## C on O's site with added H near the interface of amorphous SiO2 on amorphous InGaZnO4, 2.2 Å into the amorphous InGaZnO4 from interface 2
TASK results
remark: one site in one model; a metastable level in HSE06; the glass itself may hold the carrier; includes a wider rearrangement of the stack; the same calculation in HSE06 missed its lab check
thermodynamic charge-state transition energy (+1/0) measured from the valence band top of amorphous InGaZnO$_{4}$: 1.54 eV